Calculated properties

[DFT-PBEsol] beryllium magnesium telluride (BeMg3Te4) (Cm), -1% uniaxial strain along [010]: volume = 30.1 Å³ per atom
[DFT (LDA)] YPd2Al3 (P6/mmm), on the lattice of YCu2Al3: density of states within about 0.2 eV of the Fermi level = 0.412 states/eV per atom